DFT results

| Crystal | Symmetry | Functional | Remark | E$_{f}$ [eV/atom] |
|---|---|---|---|---|
| Cs$_{5}$AuO$_{2}$Se | P4/mmm, tetragonal | WC | doubtful: it includes the strain energy of another functional's geometry | -1.07 |
| In$_{3}$Al$_{2}$Sb$_{5}$ | R3m, rhombohedral | PET-OMat-S (machine-learned potential) | - | -0.11 |